Compound, Space group, System, experiment, Functional, Remark, Result
Ta2RuPt, I4/mmm, "neutral Pt-on-Ta antisite, 32-atom cell, from the pure elements", -, mBEEF, doubtful: it includes the strain energy of another functional's geometry, formation energy -0.25 eV
ordered CdSe0.5Te0.5 (110) surface, I-42d, film 8.9 angstroms in thickness, -, r²SCAN, -, ionization potential 5.77 eV
Ru2Co2NiAl5, Amm2, -, -, MACE-MPA-0 (machine-learned potential), -, bulk modulus 189 GPa
CrIr5, Cmmm, "(010) surface, 17.0 Å film", -, PBEsol+DMFT, -, largest lasting moment of a d shell in the paramagnet 0.715 μB; largest instantaneous moment of a d shell 2.133 μB; mass enhancement of the quasiparticles 1.243
TaIr, P4/mmm, "Nb substituting for Ta, 12.5% Nb", -, PBEsol, -, density of states within about 0.4 eV of the Fermi level 0.685 states/eV per atom
HfZrTa2Se8, Cm, "W substituting for Ta (site 2 of 2), 1 in 4", -, HSE06, -, density of states within about 0.4 eV of the Fermi level 0.274 states/eV per atom
ZnGaNO (010) surface, Pmc21, film 16.7 angstroms in thickness, -, HSE06, -, mean distance to the nearest neighbour 1.905 Å; distance between the film's outermost nuclei 14.85 Å; shortest distance between two atoms 1.842 Å
CoPt, P-3m1, -, "CoPt (phase not stated): Young's modulus 196.13 GPa (tempered after quenching, partly ordered)", MACE-MPA-0 (machine-learned potential), -, shear modulus (Hill average) 55.49 GPa; Young's modulus (Hill average) 153.6 GPa; elastic constant C11 387.3 GPa; elastic constant C12 173.5 GPa; elastic constant C13 144.8 GPa; elastic constant C33 310.9 GPa
potassium hexafluoroarsenate (001) surface, C2/m, film 4.2 angstroms in thickness, -, LDA, -, calculated smallest direct gap 5.877 eV
Sc8C5, C2/m, -, -, r²SCAN, -, lattice constant a 11.13 Å; lattice constant b 6.609 Å; lattice constant c 7.956 Å
MgV2Ga4, I4/mmm, "Ta substituting for vanadium (Ta_V), on 1 of 8 sublattice sites", -, r2SCAN+D3(BJ), "doubtful: the cells may be in different spin or electronic states, so their differences needn't come from the stated change", density of states within about 0.4 eV of the Fermi level 0.262 states/eV per atom
InGaTe2, I4/mcm, "(101) surface, 7.8 Å film", -, HSE06, doubtful: it includes the strain energy of another functional's geometry, surface energy 0.33 J/m²
Hf2Zr2NbN5, I4mm, "C substituting for N (C_N) (next to 4 Hf and 2 Zr), on 1 of 25 sublattice sites", -, HSE06, -, density of states within about 0.4 eV of the Fermi level 0.245 states/eV per atom
MgAl2GeO6 (110) surface, C2/c, film 12.5 angstroms in thickness, -, HSE06, -, calculated band gap 3.59 eV
ordered Ga0.5Al0.5P0.5As0.5, P3m1, "neutral Al on the P site (Al_P), 36 atoms per supercell", -, AK13, doubtful, calculated widest gap near the Fermi level 0.770 eV
Cd6SnO8, Fm-3m, -, -, r²SCAN, -, mean electron effective mass 0.18 electron masses
Ag7Sn, Fm-3m, "neutral Ag on the Sn site (Ag_Sn), 32 atoms per supercell", -, r²SCAN, doubtful, density of states within about 0.4 eV of the Fermi level 0.250 states/eV per atom
CoAu5, P4/mmm, -, -, PBEsol, -, volume 16.0 Å³ per atom
NiAlNO, P4/nmm, "(101) surface, 12.5 Å film", -, PBEsol, -, density of states within about 0.2 eV of the Fermi level 0.423 states/eV per atom
ordered Cd0.25Zn0.75Se0.5Te0.5 (11-20) surface, P3m1, film 10.5 angstroms in thickness, -, HISS, doubtful: it includes the strain energy of another functional's geometry, surface energy 0.19 J/m²
anatase titanium dioxide, -, "Au substituting for Ti (Au_Ti), on 1 of 10 sublattice sites", -, PBEsol, -, substitution energy 11.14 eV
Pt2Ni5, C2/m, "(100) surface, 4.0 Å film", -, r²SCAN, -, surface energy 2.36 J/m²
CaAg2GeSi (100) surface, I4mm, film 8.5 angstroms in thickness, -, PBEsol, -, mean distance to the nearest neighbour 2.565 Å; distance between the film's outermost nuclei 6.939 Å; shortest distance between two atoms 2.327 Å
Zr3Ta2Ge3, P63/mcm, "Y substituting for Zr (Y_Zr), on 1 of 12 sublattice sites", -, r2SCAN+rVV10, -, density of states within about 0.4 eV of the Fermi level 0.501 states/eV per atom